Computed values

Q: What does r²SCAN give for Ra3SrO4 [Cmmm, no. 65]?
A: The softest optical mode frequency at q = 0 (negative if unstable) is -63.90 cm^-1, the ε∞ (isotropic average) is 3.884 and the mean long-wavelength refractive index is 1.971.

Q: What does MACE-MPA-0 (machine-learned potential) give for Ni5InTe [P4/mmm, no. 123]?
A: The softest optical mode frequency at q = 0 (negative if unstable) is 87.04 cm^-1.

Task: estimate the r²SCAN result for VB2 [R-3m, no. 166] (+0.8% uniaxial strain along [0001]).
Answer: softest optical mode frequency at q = 0 (negative if unstable) 279.7 cm^-1

Q: What does r²SCAN give for KRhS2 [P-3m1]?
A: The softest optical mode frequency at q = 0 (negative if unstable) is 106.5 cm^-1.